DFT results

PBE gives w-AlN (at 4.5 gigapascals) a hole effective mass (harmonic mean over directions) of 0.663 m_0.